Computed values

We ran DFT-r2SCAN on a Zn atom (bonded to 4 O at 1.91 to 2.07 Å) in melt-quenched amorphous InGaZnO$_4$ (quench rate 270 K/ps) (defect-free, quenched sample 2) (remark: such values missed their lab check; a learned potential made the glass; the sign means little, as η is near 1) and found that its ⁶⁷Zn NQCC (C_Q) is 23.3 MHz and its asymmetry parameter η of the electric field gradient tensor is 0.98.